DFT results

Compound  Case  Theory  Remark  Isotropic ⁴⁷Ti hyperfine coupling a [MHz]
MgO  titanium replacing magnesium next to boron replacing magnesium, charge -1, spin 1, about Cs symmetry, nucleus: Ti with 6 O at 2.08 to 2.28 Å and 1 B at 2.17 Å, part of the defect and with the most spin  DD-PBE0 on HSE06 geometries  transition-metal guests' couplings missed their lab check; much of the isotropic part may be the PAW potential's error; the orbital term is left out, and may be large  32.3